First-principles data

Q: What does GGA-PBEsol give for a sheet of MoSeTe?
A: The electron effective mass is 0.59 m_e.

Task: estimate the GGA-PBEsol result for Ga2Al2BiAs3 (Fmm2).
Answer: electron effective mass 0.03 m_e

Task: estimate the GGA-PBEsol result for Al6As2PSb3 (Cm).
Answer: electron effective mass 0.10 m_e

Task: estimate the r²SCAN result for NaLi3C2O6 (C2/m).
Answer: electron effective mass 0.79 m_e

Q: What does DFT-LDA give for Cd4SeS2Te (Pmm2) (remark: doubtful: the gap is so narrow that the bands may be inverted)?
A: The electron effective mass is 0.05 m_e.

Q: What does GGA-PBEsol give for Sr2HfZrN4 (C2/m) (remark: doubtful: the gap is so narrow that the bands may be inverted)?
A: The electron effective mass is 0.22 m_e.

Q: What does r²SCAN give for SnGeSi4 (Imm2) (remark: doubtful)?
A: The electron effective mass is 0.27 m_e.

Q: What does r2SCAN+D3(BJ)-ATM give for Hf3Zr2S9Se (Cm) (remark: doubtful)?
A: The electron effective mass is 0.68 m_e.